{"formula": "clean W(110)", "case": "H2O adsorbed on a full inhibitor layer of (diethylamino)trimethylsilane (bound by SiMe3(NEt2) → SiC7H18N* + ½ H2; 2.0 per nm²), 1.48 nm² supercell", "xc": "RPBE//r²SCAN+rVV10", "remark": "r2SCAN+rVV10 missed its lab check on layers' densities and losses", "energy of molecular adsorption, with negative values meaning bound [eV]": 0.39}
{"formula": "clean Ru(0001)", "case": "bis(cyclopentadienyl)dimethylhafnium adsorbed on a full inhibitor layer of acetylacetone (enol) (bound by Hacac → C5H7O2* + ½ H2; 2.5 per nm²), 1.57 nm² supercell", "xc": "rev-vdW-DF2//r²SCAN+rVV10", "remark": "not checked against measurements", "energy of molecular adsorption, with negative values meaning bound [eV]": -0.81}